Crystal  Space group  Case  experimental value  Theory  Remark  Result
MgNbPd₆  No. 123  Mo_Nb center, 1-in-4 replacement  -  HSE06  -  energy of substitution 2.13 eV
θ-Al₂Cu  -  -  band gap 0 eV (Al2Cu type, a metal, no gap)  r²SCAN+D3(BJ)  -  calculated VBM–CBM gap 0.00 eV
CuRhSiS₄  No. 74  -  -  r²SCAN  -  calculated largest energy gap near the Fermi level 1.080 eV; calculated energy gap between occupied and unoccupied states 1.080 eV
K2In2I5Br  P1  -  -  LDA  doubtful: it includes the strain energy of another functional's geometry  energy relative to the composition-weighted average of KInI₃ and KInBr₃ in their R3 forms 4.274 meV per atom
La₂AuCu  No. 31  -  -  optB86b-vdW  doubtful: it includes the strain energy of another functional's geometry  formation energy per atom -0.50 eV atom⁻¹
YIrSi  No. 62  -  -  r²SCAN  -  formation energy per atom -1.15 eV atom⁻¹
In₆P₂As₃Sb  No. 1  neutral v_In center (site 6 of 6), supercell of 24 atoms  -  r²SCAN+D3(BJ)  -  calculated energy gap between occupied and unoccupied states 0.000 eV
Ru₂NiAgAl₆  No. 5  Zn_Al center (site 4 of 6), 1-in-18 replacement  -  r²SCAN  -  electronic density of states near the Fermi level (within about 0.4 eV) 0.221 states/eV per atom
Ti4GaC2  Cmcm  neutral Ga-on-Ti antisite (14-fold site), 42-atom cell  -  HSE06  -  electronic density of states near the Fermi level (within about 0.4 eV) 0.374 states/eV per atom
RhNi₃(111)  No. 221  4.1 Å slab  -  PBEsol  -  electronic density of states near the Fermi level (within about 0.2 eV) 1.613 states/eV per atom; spin polarization around the Fermi energy -60.77 %; largest local spin magnetic moment μ_spin 0.909 μ_B; magneto-crystalline anisotropy energy per atom (positive values indicate an easy axis) 0.160 meV per atom; areal magnetocrystalline anisotropy energy density of the film (easy axis positive) 0.936 mJ/m²; orbital moment m_orb of the most strongly magnetic element 0.052 μ_B
Au₃Ag₂In₂(110)  No. 12  7.6 Å slab  -  r²SCAN  doubtful: it includes the strain energy of another functional's geometry  γ_surf 0.82 J/m2
SbSe₂  No. 166  -  -  HSE06+D3(BJ)  -  electronic density of states near the Fermi level (within about 0.2 eV) 0.548 states/eV per atom